Task: estimate the vdW-DF2 result for Hg$_3$Sb$_2$AsP$_3$ (P31m).
Answer: ΔE$_{mix}$ vs. P3m1 HgAsP and P3m1 HgSbP 1.687 meV/atom